Simulation summary

DFT (PBEsol) gives rutile-type tungsten dioxide a crystal density of 10.87 g/cm³, an avg. NN distance r_NN of 1.967 Å, a lattice parameter along the a axis of 4.963 Å, a unit-cell edge length c of 2.678 Å and an average distance from the W site to its 6 nearest neighbors of 2.017 Å. Measurements on WO2 (monoclinic, P21/c) find a density of 10.82 g/cm³ (X-ray density).